| compound | symmetry | system | method | mean outward displacement of first-shell atoms from the defect site [Å] | largest host-atom relaxation distance [Å] |
|---|---|---|---|---|---|
| GaInPAs | Cm | neutral V$_{As}$ (next to 1 Ga and 3 In), supercell of 36 atoms | DFT (PBE) | -0.313 | 0.613 |
| BiSb$_{3}$Te$_{6}$ | Cm | neutral V$_{Te}$ (site 4 of 6), supercell of 30 atoms | PBE+D3(BJ) | -0.146 | 0.185 |